Calculated properties

As measured, PbTiO3 (macedonite, P4mm) has a formation enthalpy of -1198.7 kJ/mol (298.15 K). When cubic PbTiO3 in Pm-3m (started as Pmmm) is calculated with GGA-PBE, the enthalpy of formation is -2.25 eV per atom.
When HfTi5N6 in P-1 (-2.4% biaxial strain in the (100) plane) is calculated with GGA-PBE (remark: doubtful: it relaxed to a cell whose proportions differ from the given one's by over 8%), the average DOS within approximately ±0.4 eV of the Fermi level is 0.393 states/eV per atom, the elastic strain energy is 24.84 meV/atom and the mean in-plane stress σ_∥ (positive = tensile) is -17.79 GPa.
When Pd3Ni5Si8 in Pm is calculated with MACE-MPA-0 (machine-learned potential), the Hill-averaged shear modulus G_H is 67.43 GPa and the Hill-averaged Young's modulus is 176.9 GPa.
In experiments on Cs2MoCl6 (Fm-3m), a = 10.27 Å (K2PtCl6 type, X-ray powder diffraction). When vacancy-ordered double perovskite caesium hexachloromolybdate(IV) is calculated with GGA-PBE, the volumetric mass density is 3.253 g/cm3, the mean nearest-neighbour distance is 2.697 angstrom, the a-axis lattice constant is 10.55 angstrom and the average distance from the Mo site to its 6 nearest neighbors is 2.400 angstrom.